r2SCAN run on LaFe12B6 [No. 166] finished: average volume per atom = 10.7 A^3/atom